First-principles data

G0W0@ωB97X-D3(BJ)//ωB97X-D3(BJ) predicts that gaseous CFBr2 (name: dibromofluoromethyl radical) (remark: not checked against measurements) has a binding energy of occupied level 13, counted from the highest, with levels of like energy grouped of 21.4 eV, a binding energy of occupied level 14, counted from the highest, with levels of like energy grouped of 25.2 eV, a binding energy of occupied level 15, counted from the highest, with levels of like energy grouped of 26.8 eV and a binding energy of occupied level 16, counted from the highest, with levels of like energy grouped of 39.2 eV.